First-principles data

With LAK, we obtain for In₄AgNi [P4/mmm] a density of states N(E) averaged over approximately EF ± 0.2 eV of 0.393 states/eV per atom.